[r2SCAN-D4/SMD//B3LYP-D4] the aqueous cleavage of the Ti-N bond of Ti(OOH)(OH)2-NHTi(OH)3 (a cluster model of titanium nitride in peroxide) by HF2⁻, 3 further explicit waters, etchant at 1 mol/L, a path on which the metal first binds the new group (remark: this method missed its lab check; the change with temperature is unreliable; a structure keeps a stray imaginary mode; rough, as its top isn't a saddle; the metal has fewer neighbors than in many solids, so may react far more easily than its film; the metal may hold too few waters; ωB97M-V's barriers on metals are below measured ones; forms with a further bridge, which can be much lower, were left out): log₁₀(k_TST/s⁻¹) per bond (80 °C, [etchant] = 1 M) = 10.7
[LC-ωPBE-D3(BJ)/SMD//B3LYP-D4] aqueous Ge-H bond oxidation of GeH3-H by H2O2 (with HCl), one-step oxidation mechanism, with 3 additional explicit waters, etchant as a preformed complex at 1 M (remark: this method missed its lab check; the change with temperature is unreliable; B3LYP-D4 and ωB97M-V disagree, so the saddle may be misplaced; ωB97M-V's barriers for Ge and SiGe are far above those from measured etch rates): log10 of the Eyring rate constant per bond (s⁻¹) at 80 °C and 1 M preassociated etchant = -10.9
[PBE0-D3(BJ)/SMD//B3LYP-D4] SiH(OSiH3)2-SiH3 as a cluster model of native oxide on Si, Si-Si bond oxidized by H2O2(aq) with NH3(aq), multi-step oxidation pathway, 3 extra explicit waters, 1 mol L⁻¹ pre-associated etchant (remark: this method missed its lab check; the change with temperature is unreliable; rough, as its top isn't a saddle): log10 of the Eyring rate constant per bond (s⁻¹) at 80 °C and 1 M preassociated etchant = 2.8
[r2SCAN-D4/SMD//B3LYP-D4] aqueous cleavage of the Si-O bond of Si(CH3)(OH)2-OSiH3 (a cluster model of a low-k organosilicate) by water (helped by acetic acid), microsolvated by 3 extra waters, 1 mol/L etchant, associative route (remark: this method missed its lab check; the change with temperature is unreliable): log₁₀(k_TST/s⁻¹) per bond (80 °C, [etchant] = 1 M) = -0.6
[PBE0-D3(BJ)/SMD//B3LYP-D4] wet-etch step in which HCl in water breaks the Nb-O bond of the Nb2O5 cluster model NbO(OH)2-ONbO(OH)2, reactants plus 3 explicit H2O, preformed etchant complex conc. 1 M, incoming group attaches to the metal first (remark: this method missed its lab check; the change with temperature is unreliable; the metal has fewer neighbors than in many solids, so may react far more easily than its film; the metal may hold too few waters; ωB97M-V's barriers on metals are below measured ones; forms with a further bridge, which can be much lower, were left out): log10 of the Eyring rate constant per bond (s⁻¹) at 80 °C and 1 M preassociated etchant = 7.9
[r2SCAN-D4/SMD//B3LYP-D4] the aqueous oxidation of the Si-H bond of SiH(GeH3)2-H (a cluster model of SiGe) by peracetic acid, 3 further explicit waters, etchant at 1 mol/L, one-step oxidation (remark: this method missed its lab check; the change with temperature is unreliable; another saddle is lower in this method): log₁₀(k_TST/s⁻¹) per bond (80 °C, [etchant] = 1 M) = -1.3
[r2SCAN-D4/SMD//B3LYP-D4] the aqueous cleavage of the Si-O bond of Si(OSiH3)3-OH (a cluster model of SiO2) by water (helped by NH3), 3 further explicit waters, etchant at 1 mol/L, associative path (remark: this method missed its lab check; the change with temperature is unreliable): log₁₀(k_TST/s⁻¹) per bond (80 °C, [etchant] = 1 M) = 2.7